Calculations on a Ga atom (neighbours O at 1.83, 1.83 and 1.88 Å; H at 1.52 Å; nearest metal Ga at 2.78 Å; 1.52 Å from the defect) at interstitial H (charge -1; as H on metal; nearest metals Ga at 1.5 Å, In at 2.3 Å, Ga at 2.3 Å, Ga at 3.5 Å and Ga at 3.5 Å) in amorphous oxide of In and Ga in the atomic ratio 1:5 with HSE06 ΔSCF on r2SCAN geometries (remark: not checked against measurements; a learned potential made the glass; usually not the lowest form at this charge; includes a lasting rearrangement of the glass; without the cell's charged background, about 0.2 eV higher per unit of positive charge) yield a gallium 2p core-level binding energy minus its mean value in the film without defects of 0.05 eV. Calculations on a Bi substitutional on Ga in gallium monoarsenide (charge 0, atom: Ga with 4 As at 2.42 to 2.46 Å, 4.1 Å from the defect) with r2SCAN ΔSCF (remark: such values missed their lab check, which had only other elements; one k-point can split like atoms by about 0.3 eV) yield an E_B(Ga 2p) − E_B(Ga 2p, perfect crystal) of -0.01 eV, an initial-state Ga 2p binding-energy shift with respect to the pristine crystal of 0.02 eV and a final-state contribution to the Ga 2p core-level shift relative to the perfect crystal of -0.03 eV. Calculations on a Ga atom (with a share of the trapped electrons; neighbours O at 1.84, 1.87 and 1.88 Å; nearest metal In at 2.60 Å; 2.95 Å from the defect) at an O vacancy holding one H (charge -1; as H on metal; the missing O was bonded to 3 In and 1 Zn; nearest metals In at 2.0 Å, Zn at 2.2 Å, In at 2.3 Å, In at 2.3 Å and Ga at 3.0 Å) in amorphous In-Ga-Zn-O (In:Ga:Zn = 3:1:1) with r2SCAN ΔSCF (remark: not checked against measurements; a learned potential made the glass; it may ionize in a larger cell; metals trap two of the electrons, and in HSE06 such forms are almost never as stable as charge +1; includes a lasting rearrangement of the glass; without the cell's charged background, about 0.2 eV higher per unit of positive charge) yield a gallium 2p core-level binding energy minus its mean value in the film without defects of -0.83 eV. Calculations on a Ga atom (neighbours O at 1.82, 1.87 and 1.89 Å; H at 1.58 Å; nearest metal Zn at 3.20 Å; 1.58 Å from the defect) at an O vacancy with one H 3.4 Å away (charge -1; as H on metal; the missing O was bonded to 1 In, 1 Ga and 2 Zn; the metals nearest to the vacant site are In at 1.4 Å, In at 2.1 Å, In at 2.1 Å, Zn at 3.0 Å and Ga at 3.4 Å) in amorphous In-Ga-Zn-O (In:Ga:Zn = 4:2:3) with r2SCAN ΔSCF (remark: not checked against measurements; a learned potential made the glass; metals trap two of the electrons, and in HSE06 such forms are almost never as stable as charge +1; without the cell's charged background, about 0.2 eV higher per unit of positive charge) yield a gallium 2p core-level binding energy minus its mean value in the film without defects of 0.21 eV. Calculations on a Ga atom (bonded to 3 O at 1.82 to 1.89 Å and 1 N at 1.91 Å; bonded to the added N; 4.1 Å into the amorphous InGaZnO4 from the interface) at an O vacancy with added N (charge -1; 2.2 Å into the amorphous InGaZnO4 from the interface) in a stack of atomistic model 2 of the all-amorphous SiO2-on-InGaZnO4 stack with PBEsol ΔSCF on HSE06 geometries (remark: atoms' shifts narrowly missed their lab check; one small model of the interface; includes a wider rearrangement of the stack) yield a Ga 2p binding energy shift relative to the average inside the defect-free amorphous InGaZnO4 of -0.43 eV, an initial-state Ga 2p CLS vs. the mean line of the defect-free a-InGaZnO4 interior of -0.24 eV and a final-state contribution to the Ga 2p core-level shift relative to the mean line inside defect-free amorphous InGaZnO4 of -0.19 eV. Calculations on a Ga atom (neighbours O at 1.80, 1.86 and 1.92 Å; H at 1.65 Å; nearest metal Zn at 3.06 Å; 1.65 Å from the defect) at an O vacancy holding one H (charge +1; as H on metal; the missing O was bonded to 2 Ga and 1 Zn; nearest metals Zn at 1.9 Å, Ga at 2.0 Å, Ga at 2.5 Å, Ga at 3.1 Å and Ga at 3.2 Å) in amorphous oxide of Ga and Zn in the atomic ratio 2:1 with r2SCAN ΔSCF (remark: not checked against measurements; a learned potential made the glass; without the cell's charged background, about 0.2 eV higher per unit of positive charge) yield a gallium 2p core-level binding energy minus its mean value in the film without defects of 0.40 eV. Calculations on a Ga atom (with a share of the trapped electrons; neighbours O at 1.90, 1.90 and 1.96 Å; nearest metal Ga at 2.64 Å; 1.52 Å from the defect) at an O vacancy (charge 0; the missing O was bonded to 3 Ga; nearest metals Ga at 1.5 Å, Ga at 1.8 Å, Ga at 2.4 Å, Zn at 3.2 Å and Ga at 3.5 Å) in amorphous oxide of Ga and Zn in the atomic ratio 5:1 with HSE06 ΔSCF on r2SCAN geometries (remark: not checked against measurements; a learned potential made the glass) yield a gallium 2p core-level binding energy minus its mean value in the film without defects of -0.29 eV. With HSE06 ΔSCF on r2SCAN geometries, we obtain for a Ga atom (neighbours O at 1.80, 1.85 and 1.87 Å; H at 1.57 Å; nearest metal Zn at 3.00 Å; 1.57 Å from the defect) at an O vacancy holding two H (charge 0; as two H on metals; the missing O was bonded to 2 Ga and 1 Zn; nearest metals Ga at 1.7 Å, Ga at 2.0 Å, Zn at 2.4 Å, Zn at 3.0 Å and Zn at 3.3 Å) in amorphous oxide of Ga and Zn in the atomic ratio 1:1 (remark: not checked against measurements; a learned potential made the glass) a gallium 2p core-level binding energy minus its mean value in the film without defects of -0.64 eV. With r2SCAN ΔSCF, we obtain for a random atom in am-Ga2O3 (without defects) (remark: not checked against measurements; a learned potential made the glass) a mean Ga 2p binding energy of 16 sites minus that of all Ga atoms in the defect-free film of 0.02 eV, a Ga 2p binding energy minus its mean over Ga atoms in the defect-free film, lowest of 16 sites of -0.30 eV, a ΔBE(Ga 2p) relative to the Ga mean in the defect-free film (max of 16 sites) of 0.38 eV, a dispersion (1 s.d.) of gallium 2p core-level shifts among 16 sites of 0.20 eV, an avg. ΔBE(Ga 2p) (8 sites bonded to 4 O, vs. mean Ga BE of the defect-free film) of 0.16 eV and an avg. ΔBE(Ga 2p) (7 sites bonded to 5 O, vs. mean Ga BE of the defect-free film) of -0.11 eV. With r2SCAN ΔSCF, we obtain for a Ga atom (with a share of the trapped electrons; neighbours O at 1.85, 1.89 and 1.96 Å; nearest metal In at 2.63 Å; 1.43 Å from the defect) at an O vacancy (charge 0; the missing O was bonded to 1 In and 2 Ga; nearest metals Ga at 1.4 Å, In at 1.9 Å, Ga at 2.2 Å, In at 3.6 Å and Ga at 3.7 Å) in amorphous oxide of In and Ga in the atomic ratio 1:1 (remark: not checked against measurements; a learned potential made the glass) a gallium 2p core-level binding energy minus its mean value in the film without defects of -0.33 eV. With r2SCAN ΔSCF on HSE06 geometries, we obtain for a Ga atom (bonded to 3 N at 1.92 to 2.01 Å and 1 O at 2.06 Å; 1.6 Å from the defect's centre; 0.7 Å into the Al0.25Ga0.75N from the interface at the metal face (0001) of Al0.25Ga0.75N) at a Ga dangling bond (backed by three N) with added F (charge 0; at the interface at the metal face (0001) of Al0.25Ga0.75N) in a stack of SiO2 on the polar faces of Al0.25Ga0.75N (remark: atoms' shifts narrowly missed their lab check; one small model of the interface; the passivant doesn't stay bonded at the defect; the defect has rebonded away from its first site) a Ga 2p core-level shift relative to the same atom in the defect-free structure of 0.95 eV. Calculations on the metal atom (of those within 4 Å) whose 1s level changes most at an O vacancy (charge +2) in amorphous In-Ga-Zn-O (In:Ga:Zn = 2:1:1) with LAK ΔSCF on r2SCAN geometries (remark: not checked against measurements; a learned potential made the glass; without the cell's charged background, about 0.2 eV higher per unit of positive charge; most sites include a lasting rearrangement of the glass) yield a Ga 2p ⟨ΔE_b⟩ over 5 Ga sites (zero at the mean Ga binding energy of the film without defects) of 0.39 eV, a min. ΔBE(Ga 2p) (5 Ga sites, vs. mean Ga BE of the defect-free film) of -0.16 eV and a highest Ga 2p core-level shift among 5 Ga sites, relative to the mean Ga 2p binding energy of the defect-free film of 0.96 eV. With HSE06 ΔSCF, we obtain for a Ga atom (bonded to 4 O at 1.82 to 1.88 Å; 2.7 Å from the defect's centre; 5.8 Å into the amorphous InGaZnO4 from the other interface) at an O vacancy (charge +2; 6.5 Å into the amorphous InGaZnO4 from the interface) in a stack of amorphous HfO2 on amorphous InGaZnO4 (remark: atoms' shifts narrowly missed their lab check; one small model of the interface) a Ga 2p core-level shift relative to the same atom in the defect-free structure of 0.52 eV. Calculations on a Ga atom (neighbours O at 1.84, 1.86 and 1.87 Å; H at 1.66 Å; nearest metal Zn at 2.71 Å; 1.66 Å from the defect) at an O vacancy holding one H (charge +1; as H on metal; the missing O was bonded to 1 Ga and 2 Zn; nearest metals Ga at 1.7 Å, Zn at 1.9 Å, Zn at 3.3 Å, Zn at 3.3 Å and Ga at 3.3 Å) in amorphous oxide of Ga and Zn in the atomic ratio 1:2 with LAK ΔSCF on r2SCAN geometries (remark: not checked against measurements; a learned potential made the glass; without the cell's charged background, about 0.2 eV higher per unit of positive charge) yield a gallium 2p core-level binding energy minus its mean value in the film without defects of 0.68 eV. With HSE06 ΔSCF on r2SCAN geometries, we obtain for a Ga atom (neighbours O at 1.84, 1.90, 1.93 and 1.95 Å; H at 1.69 Å; nearest metal Zn at 2.93 Å; 1.69 Å from the defect) at an O vacancy with one H 6.8 Å away (charge +1; as H on metal; the missing O was bonded to 2 In, 1 Ga and 1 Zn; the metals nearest to the vacant site are Zn at 1.9 Å, In at 1.9 Å, Ga at 2.3 Å, In at 2.5 Å and In at 3.4 Å) in amorphous In-Ga-Zn-O (In:Ga:Zn = 3:2:1) (remark: not checked against measurements; a learned potential made the glass; includes a lasting rearrangement of the glass; without the cell's charged background, about 0.2 eV higher per unit of positive charge) a gallium 2p core-level binding energy minus its mean value in the film without defects of -0.47 eV. With LAK ΔSCF on r2SCAN geometries, we obtain for a Ga atom (with a share of the trapped electrons; neighbours O at 1.86, 1.90 and 1.91 Å; nearest metal In at 2.61 Å; 1.95 Å from the defect) at an O vacancy with one H 4.2 Å away (charge -1; as H on metal; the missing O was bonded to 2 In and 2 Ga; the metals nearest to the vacant site are In at 1.6 Å, Zn at 1.8 Å, Ga at 1.9 Å, Ga at 3.1 Å and Ga at 3.6 Å) in amorphous In-Ga-Zn-O (In:Ga:Zn = 2:3:1) (remark: not checked against measurements; a learned potential made the glass; it may ionize in a larger cell; metals trap two of the electrons, and in HSE06 such forms are almost never as stable as charge +1; without the cell's charged background, about 0.2 eV higher per unit of positive charge) a gallium 2p core-level binding energy minus its mean value in the film without defects of -0.80 eV. Calculations on a Ga atom (neighbours O at 1.82, 1.84, 1.87 and 1.89 Å; nearest metal Zn at 2.81 Å; 2.32 Å from the defect) at interstitial H (charge +1; as a hydroxyl; nearest metals Ga at 2.3 Å, Zn at 2.4 Å, Zn at 2.4 Å, Ga at 2.7 Å and Zn at 2.7 Å) in amorphous In-Ga-Zn oxide (In:Ga:Zn = 1:3:2) with LAK ΔSCF on r2SCAN geometries (remark: not checked against measurements; a learned potential made the glass; without the cell's charged background, about 0.2 eV higher per unit of positive charge) yield a gallium 2p core-level binding energy minus its mean value in the film without defects of -0.04 eV. With HSE06 ΔSCF, we obtain for a Ga atom (bonded to 4 N at 1.84 to 1.98 Å; 3.1 Å from the defect's centre; 4.2 Å into the GaN from the interface at the N face (000-1) of GaN) at a Ga vacancy (charge -3; 4.2 Å into the GaN from the interface at the N face (000-1) of GaN) in a stack of GaN(0001) with an overlayer of Al2O3 (remark: atoms' shifts narrowly missed their lab check; one small model of the interface; the glass has partly ordered) a Ga 2p XPS peak shift towards higher binding energy from the mean peak position inside defect-free GaN of -1.46 eV. Calculations on a Ga atom (neighbours O at 1.80, 1.84, 1.84 and 1.94 Å; nearest metal Ga at 3.29 Å; 2.43 Å from the defect) at interstitial H (charge +1; as a hydroxyl; nearest metals Ga at 2.4 Å, In at 2.6 Å, In at 2.7 Å, In at 3.4 Å and In at 3.6 Å) in amorphous oxide of In and Ga in the atomic ratio 3:1 with LAK ΔSCF on r2SCAN geometries (remark: not checked against measurements; a learned potential made the glass; without the cell's charged background, about 0.2 eV higher per unit of positive charge) yield a gallium 2p core-level binding energy minus its mean value in the film without defects of 0.71 eV. Calculations on a W interstitial in gallium mononitride (charge 0, atom: Ga with 3 N at 1.90 to 2.43 Å and 1 W at 2.31 Å, 2.3 Å from the defect) with PBEsol ΔSCF on r2SCAN geometries (remark: such values missed their lab check, which had only other elements; metastable, as the same atoms form a lower defect) yield an E_B(Ga 2p) − E_B(Ga 2p, perfect crystal) of -0.48 eV. With LAK ΔSCF on r2SCAN geometries, we obtain for a Ga atom (with a share of the trapped electrons; neighbours O at 1.86, 1.87 and 1.95 Å; nearest metal In at 2.58 Å; 2.98 Å from the defect) at interstitial H (charge -1; as a hydroxyl; nearest metals Zn at 2.5 Å, Ga at 2.5 Å, Zn at 2.6 Å, Ga at 2.7 Å and Zn at 2.8 Å) in amorphous In-Ga-Zn-O (In:Ga:Zn = 1:1:2) (remark: not checked against measurements; a learned potential made the glass; metals trap two of the electrons, and in HSE06 such forms are almost never as stable as charge +1; includes a lasting rearrangement of the glass; without the cell's charged background, about 0.2 eV higher per unit of positive charge) a gallium 2p core-level binding energy minus its mean value in the film without defects of -0.57 eV. Calculations on a Ga atom (bonded to 1 H at 1.68 Å and 3 N at 1.91 to 1.93 Å; bonded to the added H; 0.9 Å into the GaN from the interface at the Ga face (0001) of GaN) at an N vacancy with added H (charge 0; 0.9 Å into the GaN from the interface at the Ga face (0001) of GaN) in a stack of epitaxial Al0.25Ga0.75N on GaN(0001) with no misfit strain relaxation with HSE06 ΔSCF (remark: atoms' shifts narrowly missed their lab check; one small model of the interface; the alloy is an ordered stand-in) yield a Ga 2p core-level shift relative to the same atom in the defect-free structure of 0.36 eV. With HSE06 ΔSCF on r2SCAN geometries, we obtain for a Ga atom (with a share of the trapped electrons; neighbours O at 1.83 and 1.90 Å; H at 1.65 Å; nearest metal In at 2.86 Å; 1.37 Å from the defect) at an O vacancy with one H 2.3 Å away (charge -1; as H on metal; the missing O was bonded to 2 In and 1 Ga; the metals nearest to the vacant site are Ga at 1.4 Å, In at 1.8 Å, In at 2.2 Å, Ga at 3.3 Å and Zn at 3.5 Å) in amorphous InGaZnO4 quenched at 3 K/ps (remark: not checked against measurements; a learned potential made the glass; metals trap two of the electrons, and in HSE06 such forms are almost never as stable as charge +1; without the cell's charged background, about 0.2 eV higher per unit of positive charge) a gallium 2p core-level binding energy minus its mean value in the film without defects of -0.37 eV. With PBEsol ΔSCF on r2SCAN geometries, we obtain for the complex formed by a Ga substitutional on Al and a Cu interstitial in corundum (aluminum(III) oxide) (charge +1, atom: Ga with 6 O at 1.87 to 2.12 Å, part of the defect) (remark: such values missed their lab check, which had only other elements) a Ga 2p core-level binding energy shift relative to substitutional Ga on the Al site in charge state 0 of 0.57 eV.